| Formula | Space group | Theory | Mean atomic volume [Å3/atom] |
|---|---|---|---|
| InSnBi | P3m1 | DFT (PBEsol) | 27.8 |
| ErPt | Pnma | r2SCAN meta-GGA | 21.6 |